compound	system	theory	remark	result
2×1-reconstructed silicon (100) surface with each dimer capped by one OH and one H, every OH at the same end along the row	reaction O-H* + ZrCl4 → O-ZrCl3* + HCl (first ligand exchange), in-plane supercell area of 1.18 nm²	r2SCAN+rVV10	-	change in outward dipole moment per cell from the initial surface to the transition state -0.73 e Å; transition-state Hirshfeld charge of the reacting oxygen atom -0.38 e; transition-state Hirshfeld charge of the reacting hydrogen atom 0.07 e; transition-state Hirshfeld charge of the reacting zirconium atom 0.88 e; transition-state Hirshfeld charge of the reacting chlorine atom -0.02 e; reaction-induced change in the cell's outward surface dipole, with any gaseous byproduct removed, relative to the surface before the step -0.68 e Å
α-cristobalite SiO2(101) with 4.9 Si-H per nm²	etch step (*O)3SiH + HF(g) + NH3(g) → (*O)2SiHF + *OH + NH3(g) (HF breaking the Si-O back bond, with NH3 as the proton's relay), simulation cell of 1.63 nm²	r2SCAN+rVV10	-	Δμ per cell along the outward normal (final minus initial surface, any gaseous product removed) 0.03 e Å
β-Si3N4(0001) with 6.0 NH2 and 6.0 NH per nm²	etch step (*N)2(*NH)SiF + HF(g) + H2O(g) → (*N)2SiF2···*NH2 + H2O(g) (HF adding across the Si-N back bond (to *NH), with H2O as the proton's relay; biaxially strained by +4%), 1.62 nm² cell	r2SCAN+rVV10	the saddle covers only part of the step	change in outward dipole moment per cell from the initial surface to the transition state -0.84 e Å